Calculated properties

Compound & Space group & Case & Theory & Result \\
\hline
MAX-phase GaV$_{2}$N & - & (10$\bar{1}$0) surface & PET-MAD & machine learning force field (MLFF) energy of nondissociative H$_{2}$ adsorption at MLFF-relaxed geometries -0.19 eV \\
ScMg$_{6}$LiO$_{8}$ & Fm$\bar{3}$m, no. 225 & (100) surface & r2SCAN & specific surface energy 1.1 J/m2 \\
TaGe$_{38}$Sb$_{7}$I$_{8}$ & R3, no. 146 & - & HSEsol & net magnetization 0.0 Bohr magnetons per atom \\
Ga$_{2}$Au$_{2}$Sb & P6$_{3}$/mmc, no. 194 & (10$\bar{1}$0) surface & r2SCAN & work function Φ 4.5 eV \\